First-principles data

| compound | system | method | remark | N↑ − N↓ in the atom's Voronoi cell [electrons] |
|---|---|---|---|---|
| 4H-SiC | (Ti_Si + Si_C) complex, 4H polytype, charge +3, spin 1/2, on the quasi-cubic site of C and the quasi-cubic site of Si, about Cs symmetry, nucleus: Ti with 2 Si at 2.25 to 2.29 Å and 4 C at 2.33 to 2.63 Å, part of the defect and with the most spin | r2SCAN on HSE06 geometries | the ground state is unsure | 0.577 |